PBE+D3(BJ) predicts that SnSiGeO6 (space group P1) (remark: doubtful: it includes the strain energy of another functional's geometry) has an energy of mixing ΔE_mix (reference states: SnGe2O6 and SnSi2O6, both in space group C2) of 4.482 meV atom⁻¹.